Computed values

compound, symmetry, system, method, remark, total energy with respect to the Cm configuration with 54% unlike-atom pairs [meV atom⁻¹]
In8P3Sb5, Cm, "Cm ordering, 42% unlike pairs", r²SCAN50, doubtful: it includes the strain energy of another functional's geometry, 5.030